Computed values

Compound  System  Method  Remark  Transition level above valence band of amorphous Al2O3 (+1/-1) [eV]
Al-site Si near the a-Al2O3/a-SiO2 interface  at a depth of 1.7 Å in amorphous Al2O3 from interface 2, 4-fold coordinated by O  TASK  one site in one model; includes a wider rearrangement of the stack; not converged with the cell's size; an unsure charge correction; the same calculation in HSE06 missed its lab check  3.78